* altaite (lead telluride), (110) face, d_slab = 9.1 Å: revPBE (remark: doubtful: it includes the strain energy of another functional's geometry) surface formation energy 0.13 J/m2
* PtBi2 [I4/mmm], (100) surface, 8.5 Å film: PBE (remark: doubtful: it includes the strain energy of another functional's geometry) surface formation energy 0.52 J/m2
* VAlC₂ [P3m1, No. 156], (11-20) face, d_slab = 8.5 Å: PBE surface formation energy 1.91 J/m2
* CdTe (cadmium telluride), (110) face, d_slab = 7.0 Å: PBEsol+D3(BJ) (remark: doubtful: it includes the strain energy of another functional's geometry) surface formation energy 0.50 J/m2
* GaRhLi₂ [F-43m, No. 216], (110) face, d_slab = 8.4 Å: PBEsol surface formation energy 1.17 J/m2
* B1 rubidium fluoride, (001) face, d_slab = 14.4 Å: AM05 surface formation energy 0.18 J/m2
* Hf₅C₂N₃ [R-3m, No. 166], (100) face, d_slab = 5.6 Å: PET-OMAD-S (machine-learned potential) surface formation energy 3.66 J/m2
* Rh2O3 [R-3c], (0001) surface, 4.7 Å film: PET-OMat-S+D3(BJ) (machine-learned potential) surface formation energy 1.36 J/m2
* HfTaC2 [R-3m], (11-20) surface, 7.9 Å film: SevenNet-0 (machine-learned potential) surface formation energy 2.95 J/m2
* ScTaO₄ (scandium tantalate) [Cmmm, No. 65], (100) face, d_slab = 6.7 Å: PBE surface formation energy 1.28 J/m2
* AlIn₂AsSb₂ [Imm2, No. 44], (010) face, d_slab = 13.2 Å: r²SCAN surface formation energy 0.47 J/m2
* α-MoSi2 [I4/mmm], (110) surface, 11.3 Å film: r²SCAN surface formation energy 2.29 J/m2
* Sn₂Au [Fm-3m, No. 225], (111) face, d_slab = 3.9 Å: revPBE (remark: doubtful: it includes the strain energy of another functional's geometry) surface formation energy 0.25 J/m2
* AlIn₂Cu₃O₆ [C2/m, No. 12], (100) face, d_slab = 7.1 Å: LDA (remark: doubtful: it includes the strain energy of another functional's geometry) surface formation energy 1.92 J/m2
* BaSi₂ (barium disilicide) [P6/mmm, No. 191], (11-20) face, d_slab = 16.4 Å: PET-MAD-S 1.6 (machine-learned potential) surface formation energy 0.39 J/m2
* demicheleite-(I) (BiSI) [Pnma], (010) surface, 8.3 Å film: PET-MAD-S 1.6 (machine-learned potential) surface formation energy 0.28 J/m2
* FeNiB2 [Amm2], (010) surface, 7.1 Å film: RPBE (remark: doubtful: it includes the strain energy of another functional's geometry) surface formation energy 2.82 J/m2
* MgO (magnesium oxide), (110) face, d_slab = 10.4 Å: LDA (remark: doubtful: it includes the strain energy of another functional's geometry) surface formation energy 2.63 J/m2; vs lab value: MgO (Fm-3m): mean surface energy = 1 J/m² (298 K)
* ZnHg₄CdSe₆ [Cm, No. 8], (010) face, d_slab = 19.2 Å: PBEsol surface formation energy 0.21 J/m2
* L12 FeNi₃ [Pm-3m, No. 221], (111) face, d_slab = 4.0 Å: MACE-MPA-0 (machine-learned potential) surface formation energy 1.85 J/m2
* ordered PbS₀.₅Se₀.₅ [R-3m, No. 166], (11-20) face, d_slab = 4.3 Å: LDA (remark: doubtful: it includes the strain energy of another functional's geometry) surface formation energy 0.42 J/m2
* orthorhombic platinum silicide [Pnma, No. 62], (010) face, d_slab = 3.6 Å: LDA (remark: doubtful: it includes the strain energy of another functional's geometry) surface formation energy 1.64 J/m2
* CuMg₂ [Fddd, No. 70], (010) face, d_slab = 4.5 Å: PBEsol surface formation energy 1.05 J/m2
* ZrTiN2 [P4/mmm], (110) surface, 11.0 Å film: PBE (remark: doubtful: it includes the strain energy of another functional's geometry) surface formation energy 1.16 J/m2
* Bi₂O₂S (bismuth oxysulfide) [I4/mmm, No. 139], (100) face, d_slab = 7.6 Å: MACE-MPA-0 (machine-learned potential) surface formation energy 0.39 J/m2
* alpha-cobalt [P6₃/mmc, No. 194], (0001) face, d_slab = 11.9 Å: PBEsol surface formation energy 2.52 J/m2; vs lab value: Co (β (HCP), P63/mmc): mean surface energy = 2.1 J/m²
* cotunnite-type barium chloride, (001) face, d_slab = 18.7 Å: PBEsol surface formation energy 0.29 J/m2
* InGaS3 [R32], (10-10) surface, 3.7 Å film: PBE surface formation energy 0.02 J/m2
* ordered Zr₀.₅Ti₀.₅Si [P2₁/m, No. 11], (010) face, d_slab = 3.7 Å: PET-MAD-S 1.6 (machine-learned potential) surface formation energy 1.90 J/m2
* wurtzite aluminum phosphide [P6₃mc, No. 186], (10-10) face, d_slab = 13.5 Å: PBE surface formation energy 0.79 J/m2
* In2Ga3As5 [I-4m2], (100) surface, 8.2 Å film: PBEsol surface formation energy 0.61 J/m2
* hematite (ferric oxide), (0001) face, d_slab = 8.8 Å: CHGNet 0.3.0 (machine-learned potential) surface formation energy 0.76 J/m2; vs lab value: Fe2O3 (haematite, R-3c): mean surface energy = 1.357 J/m² (surface free energy in vacuo)